First-principles data

revPBE run on MgCd2PAs(11-20) slab (P3m1), d_slab = 6.3 Å finished: IP = 4.80 eV
SCAN run on WMoGeSi3 (Amm2), (010) surface, 9.1 Å film (remark: doubtful: it includes the strain energy of another functional's geometry) finished: surface energy γ = 2.31 J m-2
AM05 run on LiGaS2 (Pmn21) finished: directionally averaged hole effective mass (harmonic mean) = 1.060 m0
PET-MAD-S 1.6 (machine-learned potential) run on Bi4Sb2Te9 (P-1), Ge incorporated on the Sb sublattice, 1 in every 4 substituted (remark: doubtful: it includes the strain energy of another functional's geometry) finished: substitution energy = 0.41 eV
DFT (PBE) run on Li5SbO5 (C2/m), neutral O vacancy (site 2 of 3), 33-atom host supercell finished: average outward relaxation of the first-neighbor shell around the defect = 0.032 angstrom, largest displacement of a host atom = 0.181 angstrom
SevenNet-l3i5 (machine-learned potential) run on Zn4S2SeTe (Pm), neutral Zn antisite on the Te site, 32-atom supercell, referenced to the pure elements finished: formation energy = 2.40 eV
DFT (PBE) run on WC-type NbN (P-6m2), (11-20) surface, 8.9 Å film finished: mean NN distance = 2.155 angstrom, geometric slab thickness excluding atomic radii = 7.201 angstrom, shortest interatomic distance = 2.053 angstrom
r2SCAN meta-GGA run on YPt2Si2 (P4/nmm), neutral Pt antisite on the Si site (5-fold site), 30-atom host supercell finished: average outward relaxation of the first-neighbor shell around the defect = 0.182 angstrom, largest displacement of a host atom = 0.278 angstrom